First-principles data

rock-salt HfN [Fm-3m] | DFT (r2SCAN) | lattice constant a 4.525 Å [experimental value: a = 4.53 Å (cF8, powder, made by milling Hf in nitrogen)]
ordered ZnSe$_{0.4}$Te$_{0.6}$ [#160], (11-20) slab, 8.4 Å film | PET-MAD-S 1.6+D3(BJ) (machine-learned potential) | surface energy 0.47 J/m²
InAlAsSb [Pmm2] | DFT-PBE | lattice constant a 4.354 Å | lattice constant b 4.401 Å | lattice constant c 6.191 Å
H$_4$NF Ih, sulfur incorporated on the nitrogen sublattice, 1 in 6 | DFT-PBEsol (remark: doubtful: it includes the strain energy of another functional's geometry) | substitution energy 5.15 eV
rock-salt indium nitride, (001) slab, 4.7 Å film | DFT (LDA) | density of states within about 0.2 eV of the Fermi level 0.095 states/eV per atom
zinc-blende AlP [F-43m], (110) surface, 9.7 Å film | DFT (r2SCAN) | surface energy 1.04 J/m²
PdAg3, (100) film, about 10 Å thick, with Ni for the outermost Pd | DFT (r2SCAN) (remark: doubtful) | density of states within about 0.2 eV of the Fermi level 0.402 states/eV per atom
ordered K$_{0.5}$Na$_{0.5}$CuMoN$_2$ [#111] | PBE+D2 | density of states within about 0.4 eV of the Fermi level 0.560 states/eV per atom